{"formula": "bare (110)-oriented molybdenum surface", "case": "surface Mo atom (bonded to 10 Mo, and to C of the adsorbate; 0.1 Å above the adsorbate-free surface's top heavy atom; one of 2 alike) beside reacted tricarbonyl(2,3-dimethylbutadiene)ruthenium (split into C8H10O2Ru (on Mo) and CO (on Mo)), surface concentration Γ = 0.89 nm⁻²", "xc": "PBEsol ΔSCF on r2SCAN+rVV10 geometries", "remark": "its lab check passed, but had no case like this; other products may be lower", "Mo 3d5/2 BE (vs. EF, one-point calibration to experiment) [eV]": 227.69, "ΔEB(Mo 3d5/2) relative to the substrate line [eV]": -0.21}